[r²SCAN] MgGaMoO4 (Imma): mean spins with what they induce (Mo) = 2.59 μB
[r²SCAN] In2CrZr2S6 (#12): mean spins with what they induce (Cr) = 3.9 μB
[r²SCAN] ThCrB4 (#55): mean spins with what they induce (Cr) = 1.35 μB
[r²SCAN+U] AgCoRuF6 (P-31c): mean spins with what they induce (Co) = 3 μB, mean spins with what they induce (Ru) = 1 μB
[r²SCAN] Dy3ReO7 (#20): mean spins with what they induce (Re) = 1.86 μB
[r²SCAN+U+rVV10] (NH4)2VO(P2O7) (P4bm): mean spins with what they induce (V) = 1 μB
[r²SCAN+U] Ca2TiVO6 (#11): mean spins with what they induce (V) = 1 μB
[r²SCAN] LiAgTcCl6 (P-31c): mean spins with what they induce (Tc) = 3 μB
[r²SCAN] CsMnS2 (C2/m): mean spins with what they induce (Mn) = 3.61 μB
[r²SCAN] CoCr2TiO6 (#146): mean spins with what they induce (Co) = 2.91 μB
[r²SCAN] Ba2YRhO6 (#225): mean spins with what they induce (Rh) = 1.99 μB
[r²SCAN] Sr2RuSbO6 (P21/c): mean spins with what they induce (Ru) = 1 μB
[r²SCAN+U] ZnNiO2 (#166): mean spins with what they induce (Ni) = 2 μB
[r²SCAN] La2MnFe2 (#12): mean spins with what they induce (Mn) = 3.42 μB, mean spins with what they induce (Fe) = 2.08 μB
[r²SCAN] HfMnGe (I4/mmm) (remark: With all its spins parallel, the crystal lies 49 meV per spin above this order in r2SCAN, which is far more than in the model. So its spins don't follow the model, and none of these values can be relied on): mean spins with what they induce (Mn) = 3.39 μB
[r²SCAN] Ag3CrCl7 (#8): mean spins with what they induce (Cr) = 2.64 μB